Computed values

[r2SCAN with a full core hole] InGaZnO4 in the amorphous phase, O atom (neighbours Ga at 1.83 Å (which has 4 O), In at 2.11 Å (6 O), In at 2.18 Å (6 O), In at 2.27 Å (6 O)), no defects, quench #5, broadening = 1 eV, energy calibrated to expt. ZnO peak (remark: not checked against measurements; a learned potential made the glass): X-ray absorption cross-section σ at O K-edge peak 1 of 2 = 0.98 Mb, O K-edge XAS peak cross-section (peak 2 of 2) = 1.01 Mb
[DD-PBE0 on HSE06 geometries] α-quartz GeO2, Vac_O–Vac_O, q = +1, S = 1/2, approximately C1 symmetry (remark: this charge is never the stable one): total germanium spin population = 0.71 electrons, total oxygen spin population = 0.29 electrons
[rev-vdW-DF2//r2SCAN+rVV10] bare Ru(0001), (1-ethyl-1,4-cyclohexadiene)(ethylbenzene)ruthenium adsorbed on a full inhibitor layer of bis(dimethylamino)dimethylsilane (bound by SiMe2(NMe2)2 → SiC6H17N2* + ½ H2; 1.9 per nm²), less one molecule per cell,, 1.57 nm² cell (remark: not checked against measurements): molecular E_ads, negative for exothermic adsorption = -1.20 eV
[HSE06 (partly with r2SCAN force constants) + T-matrix and Boltzmann transport] cubic BAs (space group F-43m), Mo on B's site, charge -1, no free-carrier scattering, 1e20 defects/cm³, 300 K, relaxation-time approximation (remark: the same calculation in r2SCAN missed its lab check on dopants that give free carriers; from a small supercell, whose images affect the defect strongly): ν at 50% cumulative κ_L = 3.3 THz, phonon mean-free-path threshold below which 50% of heat conduction occurs = 180 nm
[ωB97X-D3(BJ)] gaseous MnCp(OH), name: (cyclopentadienyl)(hydroxo)manganese: ZPE correction = 2.605 eV
[ωB97M-V//r2SCAN+rVV10] NH3 adsorbed on 4H-SiC(0001), with one H on each top Si atom, coverage 1.02 per nm², intact (remark: not checked against measurements): E_slab+ads − E_slab − E_ads,free = -0.11 eV
[r²SCAN] Y2Ni2Sn (space group Immm), r2SCAN-relaxed structure, a < b < c: Fermi velocity averaged over the Fermi surface = 4.23 ×10⁵ m/s
[HSE06 + Boltzmann transport with a constant relaxation time] LaIrGe3 (space group I4mm), DFT-r2SCAN optimised crystal structure (remark: the same calculation in r2SCAN missed its lab check on Hall coefficients for a constant mean free path): ordinary Hall coefficient R_0 at 295 K in a weak field parallel to a (negative for electron-like carriers) = 2.13 ×10⁻¹⁰ m³/C, low-field ordinary Hall coefficient R_H at 295 K for B ∥ c = 3.85 ×10⁻¹⁰ m³/C, ordinary Hall coefficient R_0 in the weak-field limit at 295 K, averaged over directions (negative for electron-like carriers) = 2.71 ×10⁻¹⁰ m³/C
[transition-state theory on HSE06-D3(BJ)//r2SCAN+rVV10] methylated amorphous SiO2 as a model for SiOCH, with 2.8 Si–CH3 nm⁻² and 1.4 OH nm⁻², reaction O-H* + Ru(tmm)(CO)3 → O-Ru(CO)3(tmm·H)* (Ru(tmm)(CO)3 = tricarbonyl(trimethylenemethane)ruthenium), 10 Pa gas pressure, 1.45 nm² cell (remark: r2SCAN+rVV10 missed its lab check on sticking probabilities; one patch of a glass that a learned potential made; the product can fall back, so it assumes a further step that takes 1 s; the saddle may be that of another motion; the slab may have a lower form): log10 of the net turnover frequency in s⁻¹ at 150 °C, neglecting competing reactions = -6.5, log10 of the net turnover frequency in s⁻¹ at 250 °C, neglecting competing reactions = -6.9, log10 of the net turnover frequency in s⁻¹ at 350 °C, neglecting competing reactions = -8.0, log10 of the net turnover frequency in s⁻¹ at 450 °C, neglecting competing reactions = -8.8
[r2SCAN+rVV10] Hf0.5Zr0.5O2 (Pca2₁) doped with Sn at 18.8% of the cation sublattice, zero external stress, random alloy modelled by one Hf13Zr13Sn6O64 SQS: one third of the trace of the static dielectric tensor at fixed strain = 23.2, κ along the long axis a (static, fixed strain) = 18.8, strain-clamped static dielectric constant ε_bb = 24.1, ε_c at fixed strain (static, polar axis) = 26.6
[HISS] V_O near the Si4O5N2/Si(001) interface, 4.7 Å into the amorphous Si4O5N2 from interface 1, total charge 0, reaction: among the atoms of Si-Si + a free H atom, a step that forms Si-H (remark: one path at one site in one model; the start was held apart, and is no minimum; not checked against measurements): energy of the initial state relative to the neutral site alone and a free H atom = 0.06 eV
[LAK on r2SCAN geometries] a-In–Ga–Zn–O with cation ratio In:Ga:Zn = 10:1:1, O atom (bonded to 3 In and 1 Ga; 2.83 Å from the defect) at interstitial H (charge -1; as a hydroxyl; nearest metals In at 2.6 Å, Ga at 2.7 Å, In at 2.7 Å, In at 3.1 Å and Zn at 3.2 Å) (remark: such values missed their lab check; a learned potential made the glass; metals trap two of the electrons, and in HSE06 such forms are almost never as stable as charge +1; includes a lasting rearrangement of the glass): C_Q(¹⁷O) = -2.28 MHz
[r2SCAN+rVV10] free-standing rutile (P42/mnm) SnO2(001) slab with 11 cation layers, unpassivated (remark: not checked against measurements): mean nearest-neighbor cation–anion distance in cation layer 1 from the surface (two-face average) = 1.976 Å, mean nearest-neighbor cation–anion distance in cation layer 2 from the surface (two-face average) = 2.087 Å, mean nearest-neighbor cation–anion distance in cation layer 3 from the surface (two-face average) = 2.058 Å, mean nearest-neighbor cation–anion distance in cation layer 4 from the surface (two-face average) = 2.067 Å, mean nearest-neighbor cation–anion distance in cation layer 5 from the surface (two-face average) = 2.058 Å, mean nearest-neighbor cation–anion distance in cation layer 6 from the surface (two-face average) = 2.065 Å
[optB88-vdW//rev-vdW-DF2] Al(CH3)2Cl2* on Al-terminated θ-CuAl2(001) (remark: the same calculation in rev-vdW-DF2 missed its lab check; some starts fell apart, so it may be short-lived): formation energy ΔE_f with respect to solid aluminum and gaseous CH4, HCl and H2 = -3.19 eV
[r²SCAN] a-In–Ga–Zn–O with cation ratio In:Ga:Zn = 1:1:2, O atom (bonded to 1 In, 2 Ga and 1 Zn; 3.92 Å from the defect) at an O vacancy holding one H (charge -1; as H on metal; the missing O was bonded to 2 In and 2 Zn; nearest metals In at 1.7 Å, Zn at 1.9 Å, Zn at 2.0 Å, Zn at 2.6 Å and Zn at 3.3 Å) (remark: such values missed their lab check; a learned potential made the glass; it may ionize in a larger cell; metals trap two of the electrons, and in HSE06 such forms are almost never as stable as charge +1; includes a lasting rearrangement of the glass): C_Q(¹⁷O) = 2.86 MHz, electric-field-gradient (EFG) asymmetry η = 0.40
[HSE06-D3(BJ)//r2SCAN+rVV10] a-HfO2 (6.7 OH/nm²), reaction C6H11O* + H2 → C6H12O + H* at a full inhibitor layer of 3-hexyne (bound by hexyne + H* → C6H11*; 2.5 per nm²), simulation cell cross-section 1.19 nm² (remark: r2SCAN+rVV10 missed its lab check on layers' densities and losses; a lower path may exist; one patch of a glass that a learned potential made; the reference surface relaxed to a lower form): TS energy relative to separated reactants = 1.50 eV